Calculated properties

Formula & Symmetry & System & Functional & Remark & Result \\
\hline
indium gallium zinc oxide (ZnInGaO4) & R3m & beryllium incorporated on the zinc sublattice (BeZn), modeled as ordered, uncharged defects at 1E20/cm³ & HSE06 (partly with r²SCAN force constants) + T-matrix and Boltzmann transport & the same calculation in r2SCAN missed its lab check; the real, disordered material conducts heat much less well & mean phonon-defect scattering rate from the force-constant change alone (0.5 THz) 0.014 ns⁻¹; mean phonon-defect scattering rate from the force-constant change alone (1 THz) 0.18 ns⁻¹; mean phonon-defect scattering rate from the force-constant change alone (1.5 THz) 1.2 ns⁻¹; mean phonon-defect scattering rate from the force-constant change alone (2 THz) 1.7 ns⁻¹ \\
4H-silicon carbide & P63mc & tungsten incorporated on the carbon sublattice (WC), 4H, W on the C(h) site, off-center (interstitial–vacancy-like), q = +3, 1 unpaired electron, 1×10²⁰ cm⁻³, no free-carrier scattering & PBEsol (partly with r²SCAN force constants) + T-matrix and Boltzmann transport & the same calculation in r2SCAN missed its lab check on dopants that give free carriers; the defect's scattering is probably a little low; leaves out scattering by the defect's spin or reorientation; from a small supercell, whose images affect the defect strongly & mean phonon-defect scattering rate from the force-constant change alone (2 THz) 1.0 ns⁻¹; mean phonon-defect scattering rate from the force-constant change alone (3 THz) 9.9 ns⁻¹; mean phonon-defect scattering rate from the force-constant change alone (4 THz) 180 ns⁻¹; mean phonon-defect scattering rate from the force-constant change alone (6 THz) 100 ns⁻¹; mean phonon-defect scattering rate from the force-constant change alone (8 THz) 200 ns⁻¹; mean phonon-defect scattering rate from the force-constant change alone (12 THz) 220 ns⁻¹ \\